First-principles data

indium gallium oxide (amorphous, 1 In per 1 Ga), O atom (bonded to 1 In and 2 Ga; 3.20 Å from the defect) at interstitial H (charge +1; as a hydroxyl; nearest metals Ga at 2.4 Å, Ga at 2.7 Å, In at 2.8 Å, In at 2.8 Å and In at 2.8 Å)
functional: HSE06 on r²SCAN geometries
remark: such values missed their lab check; a learned potential made the glass
C_Q(¹⁷O): 5.67 MHz

Si vacancy with 3 added H atoms near the Si2N2O/Si(001) interface, located in Si, interface 1 at a distance of 3.5 Å
functional: HSE06 hybrid DFT
remark: one site in one model; this method missed its lab check
Fermi-contact term A_iso for Si-29, atom of highest spin density, q = +2: -244.8 MHz

borophosphosilicate glass with a 3:2:14 molar ratio of boron to phosphorus to silicon (model composition Si28B6P4O75), reaction Si-O + H2S → Si-SH + H-O of one molecule with one Si-O bond, scission of a representative 1.61 Å bond, with 4 O around the attacked silicon and 2 Si subtending 150° at the leaving oxygen
functional: r²SCAN+rVV10
remark: this method missed its lab check on reaction energies; the glass is a bond-switching model
reaction energy relative to the gas-phase molecule and the pristine glass (negative = exothermic): 1.34 eV

magnesium oxide (MgO) (Fm-3m), N-H pair (N_O–H_i), charge -1, spin 1/2, about Cs symmetry, nucleus: Mg with 1 H at 1.87 Å and 6 O at 2.07 to 2.19 Å, 1.87 Å from the atom with the most spin
functional: HSE06 hybrid DFT
remark: this charge is never the stable one
²⁵Mg quadrupolar coupling constant CQ: -1.74 MHz
EFG asymmetry parameter η: 0.21
∫(ρ↑ − ρ↓) dV over the atom's Voronoi cell: -0.001 electrons
s-orbital spin population in the atom's PAW sphere: -0.001 electrons
d-orbital spin population in the atom's PAW sphere: 0.002 electrons

aqueous-phase Si-H cleavage reaction between HF and the SiH(SiH3)F-H cluster representing silicon, microsolvated by 3 extra waters, 1 mol/L etchant, associative route
functional: PBE0-D3(BJ)/SMD//B3LYP-D4
remark: this method missed its lab check; the change with temperature is unreliable
log10 of the Eyring rate constant per bond (s⁻¹) at 80 °C and 1 M etchant: 4.0

amorphous mixed oxide of indium, gallium and zinc in the atomic proportions 10:1:1, O atom (bonded to 4 In at 2.13 to 2.30 Å), pristine, quenched model 5
functional: HSE06 on r²SCAN geometries
remark: such values missed their lab check; a learned potential made the glass
C_Q(¹⁷O): -2.38 MHz

alpha-GeSe, Ge-site Sr (Sr_Ge)
functional: r²SCAN+rVV10
Bader charge of the Sr atom in charge state 0: 1.47 e

wurtzite AlN (P6_3mc), Al-site Li (Li_Al), charge -1, spin 1/2, about C3v symmetry, nucleus: Al with 4 N at 1.89 to 1.91 Å, 2.83 Å from the atom with the most spin
functional: r²SCAN on HSE06 geometries
aluminum-27 nuclear quadrupole coupling eQV_zz/h: 2.17 MHz
∫(ρ↑ − ρ↓) dV over the atom's Voronoi cell: -0.003 electrons